Simulation summary

La2Zn3In3 [Pmmm]; r²SCAN; unscreened Drude plasma energy 4.10 eV; unscreened plasma energy (minimum over polarisation directions) 3.33 eV; lowest plasmon frequency 12.01 eV; −Re(ε)/Im(ε) at a wavelength of 633 nm 0.89; solar-weighted absorptance of an optically thick sample 30 %; T_vis of a 10 nm film 24 %